* aqueous-phase [VF3(H2O)3]−, oct., spin mult. 4: B3LYP-D4/C-PCM with no outer waters shortest bond length from V to F 2.041 Å, longest bond length from V to F 2.069 Å, shortest bond length from V to water 2.233 Å, longest bond length from V to water 2.259 Å